Simulation summary

At the rev-vdW-DF2 level, CCHCHCHC(C)CHC adsorbed on Ru(0001) precovered with 3.9 O per nm² (1.02 nm² cell) shows a nearest-neighbour C_ads–Ru_surf distance of 1.97 Å and a largest C-C bond length inside the adsorbate of 1.49 Å.